Calculated properties

K<sub>3</sub>NdV<sub>2</sub>O<sub>8</sub>(10-1) surface (space group No. 11), KO<sub>3</sub> termination above KV
functional: DFT (r2SCAN)
surface energy: 0.39 J/m²

LiErO2 (space group I41/amd), (103) surface, ending in Li over O and O
functional: DFT (r2SCAN)
surface energy: 1.10 J/m²

gadolinium orthogallate(001) surface (space group No. 62), O termination above 2 O and Gd
functional: DFT (r2SCAN)
surface energy: 1.51 J/m²

HfZr<sub>2</sub>C<sub>3</sub>(131) surface (space group No. 12), HfZr<sub>2</sub>C<sub>3</sub> termination above HfZr<sub>2</sub>C<sub>3</sub>
functional: DFT (r2SCAN)
surface energy: 1.77 J/m²